First-principles data

Within r²SCAN, Y₂Ni₄Zn₅ [Fmmm, No. 69] is found to have an intensity reflection coefficient at 450 nm of 54 %, an intensity reflection coefficient at 550 nm of 50 %, an intensity reflection coefficient at 633 nm of 55 % and an intensity reflection coefficient at 650 nm of 56 %.
Within r2SCAN+U, NiTeO2 [P1] is found to have a density of states effective mass for electrons of 6.4 m₀, a 300 K effective density of conduction-band states NC of 4.1e+20 per cm³, an energy difference from the first conduction band to the next with the same spin of 0.17 eV, a mh* of 2.1 m₀, a m*_DOS,h of 2.3 m₀ and a valence-band effective DOS at 300 K of 8.8e+19 per cm³.
Within r²SCAN, Y6GeAs5 [C2/m] is found to have a NN Y–As separation of 2.90 Å and a NN Y–Ge separation of 2.92 Å.
Within r2SCAN+rVV10, Cs₃BiO₃ [P2₁3, No. 198] is found to have an average Bader volume per Cs atom of 35.1 Å^3, an average Bader volume per Bi atom of 30.6 Å^3 and an average Bader volume per O atom of 18.0 Å^3.